formula	symmetry	system	method	remark	result
zinc-blende ZnO	-	neutral O self-interstitial, 32-atom cell, O-rich	DFT (PBEsol)	-	E_f 1.83 eV
marcasite-type FeSe2	Pnnm	(100) surface, 7.0 Å film	DFT-LDA	doubtful	γ_surf 1.95 J/m^2
zinc-blende SiGe	F-43m	(110) surface, 9.8 Å film, hydrogen-capped	DFT-LDA	-	EA 3.26 eV
InC	Fm-3m, cubic	neutral In self-interstitial, 32-atom cell, In-rich	PET-OMAD-S (machine-learned potential)	-	E_f 3.55 eV